Formula & Symmetry & System & Functional & Remark & Result \\
\hline
Al₃SiSr & I4mm & neutral missing silicon atom, cell size N_atoms = 45 & r2SCAN & - & density of states within about 0.4 eV of the Fermi level 0.327 states/eV per atom \\
AlPt₂Sc₃ & Immm & - & PBEsol & - & density of states within about 0.4 eV of the Fermi level 0.625 states/eV per atom \\
Mo₄TaW₅ & P4/mmm & - & BEEF-vdW & doubtful: it includes the strain energy of another functional's geometry & formation energy -0.03 eV per atom \\
Bi₃Se₂Te₂ & C2/m & - & HSE06 & - & bulk modulus 26 GPa \\
ZnC & P-3m1 & neutral Zn vacancy, 36-atom cell, C-rich & r2SCAN+rVV10 & doubtful & formation energy 0.97 eV \\
ordered Hg₀.₄Zn₀.₆S & Imm2 & - & GAM & - & calculated band gap 1.11 eV \\
huanzalaite (MgO₄W) & - & gold-for-magnesium substitution, 1 of 4 replaced & r2SCAN & - & net spin moment of the cell 1 μB; largest spin moment on one atom 0.514 μB \\
RuSnU & P31m & aluminum-for-tin substitution, 1 of 9 replaced & PBEsol & - & lattice constant a 7.168 Å; lattice constant c 3.972 Å; mean distance from the doped site to its 4 nearest neighbours 2.599 Å; change in volume per atom -1.009 % \\
(1 1 0)-oriented Al₄CuNi₅ surface & P4/mmm & film 8.1 angstroms in thickness & r2SCAN & - & mean distance to the nearest neighbour 2.407 Å; distance between the film's outermost nuclei 6.323 Å; shortest distance between two atoms 2.328 Å \\
AsK & P2₁2₁2₁ & neutral missing potassium atom (9-fold site), K-rich limit, 32-atom supercell & HSE06 & doubtful: it includes the strain energy of another functional's geometry & formation energy 1.78 eV \\
(1 0 0)-oriented Ga₂HfTi₂ surface & P4/mbm & film 10.8 angstroms in thickness & HSE06 & - & density of states within about 0.2 eV of the Fermi level 0.763 states/eV per atom \\
NbCo2 & P63/mmc & (10-10) surface, 8.2 Å film & PBEsol & - & net magnetic moment 0.08 μB per atom \\
(0 1 0)-oriented Ir₂Ta surface & Cmmm & film 6.0 angstroms in thickness & r2SCAN & - & surface energy 3.32 J/m² \\
1T'-TaTe₂ & C2/m & lanthanum-for-tantalum substitution (site 1 of 2), 1 of 9 replaced & LDA & doubtful: it includes the strain energy of another functional's geometry & substitution energy -0.17 eV \\
ordered LiBiSe₀.₂₅S₀.₇₅ & Cm & - & r2SCAN & - & formation energy -0.81 eV per atom \\
NiRh₇ & Fm3̄m & neutral missing nickel atom, cell size N_atoms = 32 & HSE06 & - & density of states within about 0.4 eV of the Fermi level 0.840 states/eV per atom; spin polarisation near the Fermi level -11.99 %; net spin moment of the cell 10.38 μB; largest spin moment on one atom 1.373 μB \\
H₄PtSr₂ & I4/mmm & neutral missing hydrogen atom (1-fold site), cell size N_atoms = 35 & r2SCAN & - & net spin moment of the cell 1 μB; largest spin moment on one atom 0.098 μB \\
CdZn4Te5 & I-4 & (100) surface, 4.9 Å film & HSE06 & - & calculated band gap 2.71 eV \\
(1 0 0)-oriented Ge₂MnRhSr surface & I4̄m2 & film 8.2 angstroms in thickness & r2SCAN & - & work function 3.65 eV \\
CdCu₂SiTe₄ & Aem2 & - & r2SCAN & - & volume 28.3 Å³ per atom \\
HgTeSe2 & C2/m & - & r2SCAN+D3(BJ) & - & hole mass (harmonic mean over directions) 0.539 m_e \\
Fe₆MnNi₈Pt & I4mm & cobalt-for-iron substitution (site 3 of 6), 16.7% Co doping & BEEF-vdW & - & density of states within about 0.4 eV of the Fermi level 0.922 states/eV per atom; spin polarisation near the Fermi level -30.95 %; net spin moment of the cell 23.25 μB; largest spin moment on one atom 2.902 μB \\
(1 0 0)-oriented LaMgRhSi₂ surface & I4̄m2 & film 6.2 angstroms in thickness & r2SCAN & - & surface energy 1.51 J/m² \\
AgIn₂Ni₂ & P3̄m1 & - & PET-OMat-S (machine-learned potential) & - & formation energy -0.03 eV per atom \\